First-principles data

Within transition-state theory on rev-vdW-DF2//r²SCAN+rVV10, HfCl4 adsorbed on a full inhibitor layer of benzotriazole (bound by benzotriazole + OH* → C6H4N3* + H2O; 2.1 per nm²) on amorphous SiO2 with 4.1 OH per nm² (1.45 nm² cell, gas at 10 Pa) (remark: not checked against measurements; one patch of a glass that a learned potential made; the slab has a lower form; with estimated vibrations) is found to have a log10(θ) at adsorption-desorption equilibrium for the intact molecule, 250 °C, reactions ignored of -4.4.